{"formula": "In₃PAsSb", "sg": "Pm", "case": "uniaxially strained by -3.6% along [100]", "xc": "HSE06 hybrid DFT", "strong-absorption edge at α = 10 × 10⁴ cm⁻¹ [eV]": 1.906, "optical reflectivity at a wavelength of 589 nm [%]": 36.97, "refractive index n (λ = 589 nm)": 3.958, "refractive index n (λ = 193 nm)": 1.182, "k at 193 nm": 2.482}
{"formula": "Y₈C₂BiPb₃", "sg": "Amm2", "case": "(001)-plane biaxial strain: -0.8%", "xc": "GGA-PBEsol", "density of states within about 0.4 eV of the Fermi energy [states/eV per atom]": 0.470, "strain energy [meV atom⁻¹]": 1.782, "mean in-plane stress σ∥ (positive = tensile) [GPa]": -1.383}
{"formula": "Ag₂Si₃", "sg": "P-3m1", "case": "same cell size and shape as Pt₂Si₃", "xc": "r2SCAN meta-GGA", "mean nearest-neighbor separation [Å]": 2.493, "average distance from the Ag site to its 7 nearest neighbors [Å]": 2.562}
{"formula": "NaAs₃O₄Br₂", "sg": "Amm2", "xc": "HSE06 hybrid DFT", "density ρ [g cm⁻³]": 4.916, "mean nearest-neighbor separation [Å]": 2.226, "unit cell dimension a [Å]": 5.075, "b [Å]": 5.094, "lattice parameter c [Å]": 12.32, "average distance from the As site to its 4 nearest neighbors [Å]": 1.993}
{"formula": "Na₂ScH₅", "sg": "P4/mmm", "xc": "HSE06 hybrid DFT", "conduction-band effective mass [m_e]": 0.80}
{"formula": "Hf₂GeSiO₈", "sg": "P-4m2", "case": "(001)-plane biaxial strain: +1.5%", "xc": "GGA-PBEsol", "V/N [Å³/atom]": 11.9}
{"formula": "CdZn3S2Se2", "sg": "Cmm2", "xc": "r2SCAN meta-GGA", "E_f [eV/atom]": -0.87}
{"formula": "MoAl₅", "sg": "P6₃22", "xc": "r2SCAN meta-GGA", "E_f [eV/atom]": -0.27}
{"formula": "C₂H₆Br₂SSe", "sg": "P2₁/c", "case": "pressure: 0.5 GPa", "xc": "GW (G0W0@r2SCAN)", "computed minimum vertical band gap [eV]": 4.163}
{"formula": "Mg2SnSiAs4", "sg": "I-4", "case": "+1% biaxial strain in the (100) plane", "xc": "GGA-PBEsol", "conduction-band effective mass [m_e]": 0.09}
{"formula": "Pd₃Ni₃Ag₂AuSn₆", "sg": "R3", "case": "(10-10)-plane biaxial strain: +2%", "xc": "optPBE-vdW", "density of states within about 0.4 eV of the Fermi energy [states/eV per atom]": 0.376}
{"formula": "LiMn₃C", "sg": "Pm-3m", "xc": "SevenNet-l3i5 (machine-learned potential)", "bulk elastic modulus [GPa]": 183}